At the rev-vdW-DF2 level, ZnCl2 on the (0001) surface of ruthenium precovered with 15.7 zinc atoms per nm² (lateral cell area: 1.02 nm²) shows a shortest bond from adsorbate Zn to surface Zn of 2.62 Å, a shortest bond from adsorbate Cl to surface Zn of 2.42 Å and a longest Zn-Cl bond length within the adsorbate of 2.41 Å.